Calculated properties

compound  space group  system  theory  remark  mean electron effective mass [m_e]
C₁₀H₁₆N₂O₃Te₄  C2/c, No. 15  -  HSE06+D3(BJ)  -  3.57
Ge₂H₆O₂S  Cmcm, No. 63  -1.5% uniaxial strain along [010]  rVV10  -  0.77
MgCd4Se5  I-4  -  DFT (PBEsol)  -  0.09
CoAsO₄  Pnc2, No. 30  -  r2SCAN meta-GGA  -  1.22
Ba₂Sc₂O₅  C2/m, No. 12  -  r2SCAN meta-GGA  -  0.95
In2GaAlN4  Imm2  -1% biaxial strain in the (001) plane  DFT (PBEsol)  -  0.12
C₂₈H₂₄N₂O₄S₄  P1̄, No. 2  -  rVV10  doubtful: the cell isn't fully relaxed  2.15
BaPdO3  P63mc  on the lattice of CaPdO3  HSE06 hybrid DFT  -  1.03
Pb₂HfZrO₆  P4/mmm, No. 123  -  r2SCAN meta-GGA  doubtful  0.29
Ca₃Se₂S  Pm, No. 6  -  r2SCAN meta-GGA  -  0.35
BaPbTi₂O₆  Pmm2, No. 25  on the lattice of BaPbSn2O6  r2SCAN meta-GGA  doubtful  0.89
Ti₂RuNiSb₂  I4̄2d, No. 122  -  BLYP  -  1.04
Na2MgH4  I4/mmm  -  DFT-LDA  doubtful  0.57
Ag₂HfSO₆  R3, No. 146  -  DFT (PBEsol)  -  0.38
stannite-type CuMn₂InSe₄  I4̄2m, No. 121  +1% uniaxial strain along [110]  DFT (PBEsol)  -  0.26
Cs₂BaPb₂Te₄  C2/m, No. 12  +3.6% shear strain between [001] and [010]  r2SCAN meta-GGA  -  0.30
beta-lead(II) oxide  -  -  GLLB-SC  -  0.37
GaAlSe₃  Cmc2₁, No. 36  +2% uniaxial strain along [001], other dimensions held  r²SCAN+D3(BJ)  -  0.19
NaAg₂AlCl₆  R3, No. 146  +2.4% biaxial strain in the (10-10) plane, other dimensions held  r2SCAN meta-GGA  -  0.37
BeCd₃SeTe₃  Amm2, No. 38  -  TASK  -  0.17
CTe₂ (carbon ditelluride)  Pbcn, No. 60  at 1 GPa  MS1  doubtful  0.53
GaAl₃P₄  P4̄3m, No. 215  -  DFT-LDA  -  0.45
CdMgSeTe  Pmn2₁, No. 31  -  r2SCAN meta-GGA  -  0.16
Cs₂KIrO₆  Fm3̄m, No. 225  -  r2SCAN meta-GGA  -  1.21
Co₈P₈Te₅Se₃  P1, No. 1  -3% biaxial strain in the (001) plane  r2SCAN meta-GGA  -  1.38
wolframite InTaO4  P2/c  +1% biaxial strain in the (001) plane, other dimensions held  r2SCAN meta-GGA  -  1.03
HfH₂S₂  C2/m, No. 12  on the lattice of HfH2Se2  r²SCAN+D3(BJ)  doubtful  0.75
Pb5Sn2Se2Te5  R3m  -  r2SCAN meta-GGA  doubtful  0.14
ScBiO₄  Cmmm, No. 65  at 6 GPa  LMBJ  -  0.37
ScPb₂TaO₆  I4/m, No. 87  -  DFT (PBEsol)  -  0.29
CuAs₂O₆  P1̄, No. 2  on the lattice of CuV2O6  DFT (PBEsol)  -  1.02
Cd2As2O7  P-1  -  DFT-LDA  -  0.28